Simulation summary

PBEsol+U run on Cl2F2KTi [P4/mmm, No. 123] finished: net magnetic moment μ = 0.2 μB per atom
r²SCAN run on Ge5Pb3 [Amm2, No. 38], biaxial ε_∥ = +0.75%, (010) plane (remark: without LO-TO splitting) finished: highest phonon wavenumber at q = 0 (without LO–TO splitting) = 229 cm^-1
GGA-PBEsol run on BaGa2Sn2Sr [P4mm, No. 99] finished: E_form = -0.4 eV atom⁻¹
GGA-PBEsol run on CsRbI2 [P-6m2] finished: total (electronic + ionic) dielectric constant = 5